Simulation summary

- ZrInAl2 (P4/mmm): DFT-r2SCAN K_0 100 GPa